GW (G0W0@r2SCAN) run on 10H-carborundum [No. 156], start: r²SCAN finished: calculated bandgap = 3.28 eV; vs expt.: SiC (4H, P63mc): band gap 3.26 eV (indirect)
the study of adsorption in the RPA (on RPBE's orbitals and structures) run on beta-strontium disilicide(112) surface finished: RPA site-preference energy of CO (top minus best other site) = -0.10 eV
r2SCAN+rVV10 run on Ba-Ca-Bi compound BaCaBi3 [No. 52], (310) facet (remark: perhaps lowered by a distortion) finished: surface energy = 0.58 J m-2
r2SCAN+rVV10 run on AgGa3P2Te2 [P-4m2] finished: bulk modulus K = 66 GPa
r²SCAN run on Y11PdF36 [P1] finished: mass per unit volume = 5.32 g/cm³, energy relative to the most stable decomposition products = 69 meV per atom, cohesive energy of the solid = 5.86 eV atom⁻¹
r²SCAN run on Y-Mn-Sn compound YMnSn2 [No. 55] finished: bulk modulus K = 67 GPa
r²SCAN run on ZrSi2O6(111) surface [No. 15] finished: surface energy = 1.24 J m-2
HSE06 run on thallium gold selenide Tl4Au6Se5 [No. 190] finished: calculated min. direct gap = 1.65 eV, calculated SOC-corrected band gap = 1.52 eV
r²SCAN run on zirconium tantalum carbide Zr2TaC3 [No. 139] finished: DFT-r2SCAN adsorption energy of atomic fluorine = -1.384 eV
r2SCAN+U run on Li2Ni4Si4O13 [No. 2] finished: calculated min. direct gap = 3.84 eV
the study of doping limits (r2SCAN+rVV10, against HSE06's band edges) run on Bi4GeTe7 [No. 164] finished: n-type pinning energy below the CBM = 0.526 eV, p-type doping limit above the VBM = 0.38 eV
the study of adsorption in HSE06 (starting from r2SCAN's structures) run on Ga2Ti5N3 [R-3m], (01-12) surface finished: H adsorption energy (HSE06) = -0.61 eV, ΔE_ads(OH) at the HSE06 level = -1.386 eV, atomic hydrogen adsorption energy minus OH adsorption energy with the HSE06 hybrid functional = 0.77 eV
r2SCAN+D4 run on orthorhombic BiSbSe3 [Pnma] finished: shear modulus μ = 14 GPa, Young's modulus E = 36 GPa
r2SCAN+rVV10 run on Y2Ge2O7 [P21/m], (011) surface finished: surface energy = 1.23 J m-2
an optimally tuned hybrid with spin-orbit coupling run on yttrium indium selenide YInSe2 [No. 166] finished: calculated bandgap = 1.40 eV
r2SCAN+rVV10 run on K2TeS3 [P21/c], (023) surface finished: surface energy = 0.25 J m-2